At the PET-OMat-S (machine-learned potential) level, BaSr3Bi2S [I4mm] (remark: doubtful: the cell and its end members may not have kept one structure) shows an energy of mixing from Sr4Bi2S and Ba4Bi2S in the I4/mmm structure of -39.32 meV/atom.